Simulation summary

Calculations on substitutional Mo on the Ga site (Mo_Ga) in zinc blende GaAs (most favourable atomic arrangement for each defect charge) with HSE06 yield a relaxation volume (charge +1, Fermi level at the valence band top) of 4.8 Å³, a relaxation volume (charge +1, Fermi level at the conduction band bottom) of 23.5 Å³, a slope of the formation energy with tensile biaxial strain in the (001) plane (charge +1, Fermi level at the valence band top) of -25 meV/% and a slope of the formation energy with tensile strain under uniaxial stress along [110] (charge +1, Fermi level at the valence band top) of -12 meV/%.

With LDA, we obtain for Hf0.5Zr0.5O2:Sn (Pca2₁, Sn on 6.25% of cation sites) ((111) film, +2% biaxial strain, Hf15Zr15Sn2O64 SQS cell, homogeneous polarization switching via the tetragonal phase) (remark: not checked against measurements) a switching barrier of 42.9 meV per formula unit, an energy of the reversed state relative to the start, with the dopants left in place of 3.3 meV per formula unit and a spontaneous polarization (half the charge switched along c) of 49.5 μC/cm².

Calculations on an ordered monolayer of the thiol C6H6S (R-SH → RS* + ½ H2, R = phenyl) on bare Rh(111) substrate (coverage 3.22 molecules nm⁻², 1 per surface cell) with rev-vdW-DF2 (remark: not checked against measurements) yield a reaction energy per molecule (from the uncoated surface and the gas, negative if favourable) of -2.33 eV, a reaction energy per area (from the uncoated surface and the gas, negative if favourable) of -7.5 eV/nm² and a work function of the uncoated surface of 5.46 eV.

Calculations on an O atom (neighbours Ga at 1.82 Å (which has 4 O), Zn at 1.94 Å (4 O), In at 2.07 Å (5 O)) in a-InGaZnO4 obtained at a quenching rate of 3 K ps⁻¹ (quenched structure 6, no defects, broadening of 1 eV, energy axis shifted so the ZnO peak matches experiment) with r²SCAN with a full core hole (remark: such values missed their lab check; a learned potential made the glass) yield an onset of the O K-edge absorption (where the cross-section reaches 0.25 Mb) of 532.22 eV, a centroid of the O K-edge absorption (over 528 to 548 eV) of 538.47 eV, a peak energy of the O K-edge absorption (1st of 3 peaks) of 535.4 eV, a peak energy of the O K-edge absorption (2nd of 3 peaks) of 539.0 eV and a peak energy of the O K-edge absorption (3rd of 3 peaks) of 545.6 eV.

Calculations on an Al–F defect pair (Al_Hf–F_O) in HfZrO4 (#7) (polar orthorhombic phase, Hf and Zr in alternate (001) planes, charge +1, spin 1/2, on the O site with 2 Hf and 1 Zr at a mean 2.11 Å, about C1 symmetry, nucleus: O with 2 Zr at 2.04 to 2.16 Å and 1 Hf at 2.05 Å, 2.7 Å from the atom with the most spin) with DD-PBE0 on HSE06 geometries (remark: a lower, rearranged state exists) yield an isotropic ¹⁷O hyperfine coupling a of -11.9 MHz, an axial ¹⁷O hyperfine coupling b (A∥ = a + 2b) of -7.61 MHz, a quadrupole coupling eQVzz/h of ¹⁷O of -1.50 MHz and a net spin on the atom (in its Voronoi cell) of 0.043 electrons.

Calculations on the reaction Ni(tmeda)(C2H5)Cl* → Ni(tmeda)(C2H4)Cl* + H* on Ni(111) (tmeda: tetramethylethylenediamine) with harmonic transition-state theory on r²SCAN+rVV10//rev-vdW-DF2 (remark: the same calculation in rev-vdW-DF2 missed its lab check on barriers) yield a log10 of the forward rate constant in s⁻¹ (200 °C) of 7.5, a log10 of the forward rate constant in s⁻¹ (300 °C) of 8.4, a log10 of the forward rate constant in s⁻¹ (400 °C) of 9.1 and a log10 of the backward rate constant in s⁻¹ (300 °C, per site at unit coverages) of 3.7.

Calculations on the recoil ejection of SiF2 from the surface of Si0.5Ge0.5(100)-(2×1) fully H-terminated on the dimers, with 4.9 F per nm² on former H sites (SiF2 with 2 Si-Si bonds to the surface given a translational kick straight out along the normal, its Si starting 3.01 Å under the highest atom, in a 1.22 nm² cell at 0 K) with r²SCAN molecular dynamics (remark: not checked against measurements) yield an outward kinetic energy left to the SiF2 once it has escaped (estimated after a recoil of 5.502 eV) of 0.08 eV.

Calculations on the band of the O-H stretch of hydrogen-bonded OH bonded to Hf and Si (one mode per cell) at the reacting site before the step O-HfBr3* + H2O → O-HfBr2(OH)* + HBr (earlier: HfBr4 binds at O-H and loses Br as HBr) on α-cristobalite SiO2(101) with 4.9 single silanols per nm² (1.6 nm² cell) with rev-vdW-DF2 yield a mean length of the stretching bonds of 0.991 Å.